Simulation summary

formula; space group; system; functional; remark; result
InGaZnO₄ in the amorphous state; -; "Zn atom (bonded to 4 O; 3.82 Å from the defect) at interstitial H (charge -1; as a hydroxyl; nearest metals Zn at 2.4 Å, Ga at 2.4 Å, Zn at 2.7 Å, In at 3.1 Å and In at 3.3 Å)"; HSE06 on r2SCAN geometries; "such values missed their lab check; a learned potential made the glass; metals trap two of the electrons, and in HSE06 such forms are almost never as stable as charge +1; includes a lasting rearrangement of the glass"; quadrupole coupling C_Q of ⁶⁷Zn 19.9 MHz
dehydrated a-SiO₂ surface carrying free OH groups (1.4 per nm²) alongside strained, exposed Si atoms; -; "N atom (in C6H16HfN2; bonded to 2 C and Hf, and to Si of the surface) of reacted Hf(NEtMe)4 (split into C6H16HfN2 (on O and Si) and 2 × C3H8N (on Si)), coverage 0.69 per nm²"; r2SCAN on r2SCAN+rVV10 geometries; "one small patch, and a learned potential made the glass; the surface is metastable, as it has a lower form; other products may be lower"; "Bader charge of N (ground state) -1.54 e; Bader charge of N (with the core hole, counting its charge) -1.34 e; adsorbate's gain of Bader electrons with the core hole (which overstates the charge transfer) 0.20"
WSi2; I4/mmm; randomly placed W vacancies, 12.2 per 100 lattice sites, or 37% of the W sites; DFT (PBEsol); "many defects may have changed form on relaxing; a cell changed shape, which a film might not allow"; "shortest distance from W to the nearest W 3.03 Å; shortest distance from W to the nearest Si 2.46 Å; shortest distance from Si to the nearest Si 2.24 Å"
unsupported 6-cation-layer HfO₂ (001) slab cleaved from the tetragonal P42/nmc phase; -; indexed on a 3.6 × 3.6 × 5.2 Å cell, with 4 H2O taken up on each face per 25 Å² cell; r2SCAN+rVV10; "not checked against measurements; the film left that phase as it relaxed, and what it became depends on the search; some molecules are loosely bound and turn easily; sensitive to the arrangement of H"; "spacing between cation layers 1 and 2 (counted from the face with the higher vacuum level) 2.612 Å; spacing between cation layers 2 and 3 (counted from the face with the higher vacuum level) 2.606 Å; spacing between cation layers 3 and 4 (counted from the face with the higher vacuum level) 2.606 Å; spacing between cation layers 4 and 5 (counted from the face with the higher vacuum level) 2.605 Å; spacing between cation layers 5 and 6 (counted from the face with the higher vacuum level) 2.608 Å"
initially bare GaN(10-10) surface at HF coverage of 1.0 nm⁻²; -; reaction HF(g) → HF(surface, split or whole), 0.99 nm² cell; HSE06//r2SCAN+rVV10; not checked against measurements; mean reaction energy (from zero up to this coverage) -2.62 eV
h-BN; P63/mmc; K on B's site, in the growth that favours it most, with chemical potentials relative to the elements of 0 eV for K and -1.77 eV for B; r2SCAN+rVV10 with HSE06 band edges; not checked against measurements; formation energy with Fermi level at valence band top (charge -2) 12.89 eV
bare Si(100), with buckled dimers (p(2×2)); -; "O atom (in Cl2OW; bonded to W, and to Si of the surface) of reacted WOCl4 (split into Cl2OW (on Si) and 2 × Cl (on Si)), coverage 0.85 per nm²"; HSE06 ΔSCF on r2SCAN+rVV10 geometries; "its lab check passed, but had no case like this; other products may be lower; less sure, as electrons probably drifted into a level that the hole pulls down"; core-level O 1s binding energy (from the vacuum level of the adsorbate-free surface, calibrated to one measured line) 536.54 eV
isolated neutral Cr–Tc diatomic system; -; lowest electronic state found, relative to the separate atoms; scalar-relativistic LDA; not checked against measurements; "interaction energy (0.6 Å apart) 948.8 eV; interaction energy (0.7 Å apart) 519.4 eV; interaction energy (0.8 Å apart) 285.2 eV; interaction energy (0.9 Å apart) 160.3 eV; interaction energy (1 Å apart) 90.90 eV; interaction energy (1.1 Å apart) 50.59 eV"